Compound	Symmetry	System	Theory	Remark	Result
HgGa$_4$Sb$_4$S	R3m, #160	lattice fixed to that of HgIn$_4$Sb$_4$S	PET-OMat-S (machine-learned potential)	without LO-TO splitting	highest zone-center phonon frequency 265 cm-1
IrRhZnGa	F-43m	-	optB86b-vdW	-	density of states within about 0.2 eV of the Fermi level 0.256 states/eV per atom; mean Fermi velocity 8.811 10⁵ m/s
Y2AgAuTe	Amm2	-	r²SCAN-L	-	density of states within about 0.4 eV of the Fermi level 0.874 states/eV per atom; energy of mixing from Y2Ag2Te and Y2Au2Te in the P-6m2 structure -4.376 meV/atom
TaNiSi	F-43m	+2% biaxial strain in the (001) plane	HSE06	-	calculated band gap 0.00 eV
HfPt$_2$Ga	P6$_3$/mmc, #194	-	BLYP	-	volume 18.3 Å³/atom
TlNaTeBr$_4$Cl$_2$	C2, #5	-	rSCAN	doubtful	mean electron effective mass 1.05 m_e
ZrMoC	P31m, #157	lattice fixed to that of TiMoC	r²SCAN	-	phonon-limited resistivity at 300 K 77.0 μΩ cm
half-Heusler TiIrAs	-	-	LDA	-	lowest optical phonon at the zone centre (negative if imaginary) 209.0 cm⁻¹